DFT results

formula & case & theory & remark & greatest force pulling the H2O back [eV/Å] & rise of the H2O at the greatest force [Å] & angle of its flight from the normal (as the H2O comes clear) [degrees] & kinetic energy of its lateral motion (as the H2O comes clear) [eV] & kinetic energy of its rotation and vibration (as the H2O comes clear) [eV] & kinetic energy of the slab (as the H2O comes clear) [eV] \\
\hline
amorphous HfO2 with 6.7 OH per nm², then modified (added HCl: 0.8 per nm²) & recoil ejection of H2O from the surface, 1.19 nm² cell, 0 K, one simulation of a 1.911 eV kick along the outward normal to the whole H2O unit, which is anchored by 1 O-Hf bond and whose O sits 0.73 Å below the top atom & r²SCAN molecular dynamics & may be off, as the trajectory didn't conserve energy well; a learned potential made the glass & 1.34 & 0.56 & 23 & 0.04 & 0.02 & 0.18 \\